First-principles data

1. Sc2In2AlN5 (space group C2/m), (100) surface, 18.3 Å film: r²SCAN γ_surf 2.8 J/m²
2. Ti2SiGeN4O2 (space group P1): GGA-PBE calculated energy gap 2.4 eV
3. mercury telluride(110) surface (space group F-43m, No. 216), 11.5 Å thick film: GGA-PBEsol γ_surf 0.2 J/m²
4. CuAu-I AlGaAs2: r²SCAN calculated energy gap 1.4 eV
5. CuSnO2 (space group P4mm, No. 99), free-standing 2D crystal, thickness of 2 layers: PBE+D3(BJ) (remark: doubtful) density of states within about 0.2 eV of the Fermi energy 0.306 states/eV per atom
6. PdCu5 (space group C2/m): GGA-PBE shortest interatomic contact 2.516 Å
7. SnCuAg2(010) surface (space group P21/m, No. 11), 6.9 Å thick film: rev-vdW-DF2 (remark: doubtful: it includes the strain energy of another functional's geometry) γ_surf 0.7 J/m²
8. arsenic triselenide (space group C2/m, No. 12), free-standing 2D crystal, thickness of 4 layers: PBE0@PBE E_vac − E_CBM 4.0 eV